Simulation summary

AuPt4U [F-43m] by r2SCAN meta-GGA → formation energy from the elements -0.68 eV/atom
PdSn [Pnma], +0.8% uniaxial strain along [010] by DFT (PBEsol) → density of states within about 0.2 eV of the Fermi energy 0.238 states/eV per atom